Computed values

At the HSE06 hybrid DFT level, Al2GeO5 (Pnma) shows a calculated lowest direct bandgap of 5.79 eV and a calculated band gap in the presence of spin-orbit coupling of 5.79 eV.